Calculated properties

According to r2SCAN, HfZr7C6N2 (C2/m) has a mean separation ⟨d⟩ between nitrogen and its 6 closest neighbors of 2.340 Å and a mean separation ⟨d⟩ between carbon and its 6 closest neighbors of 2.336 Å. At the r2SCAN level, W4Ta2C5N (Cm, #8) shows a mean separation ⟨d⟩ between nitrogen and its 6 closest neighbors of 2.214 Å and a mean separation ⟨d⟩ between carbon and its 6 closest neighbors of 2.221 Å.